Simulation summary

DFT (PBEsol) gives N substituting for O (site 4 of 4) in YScSi2O7 (C2) (14.3% N) (remark: doubtful) a largest local magnetic moment (spin contribution) of 0.521 Bohr magnetons.
r2SCAN+SOC predicts that a neutral vacant tantalum site (VTa) (site 1 of 2) in hexagonal Ta4NbN5 (P-6m2) (40-site supercell) has an average DOS within approximately ±0.4 eV of the Fermi level of 0.170 states/eV per atom.
DFT (PBE) gives RbNa3H4 (Pm-3m) a volume per atom of 18 A^3/atom.
HSE06 hybrid DFT predicts that a 2D sheet of SnGeSb4Se8 has a calculated electronic band gap of 0.7 eV.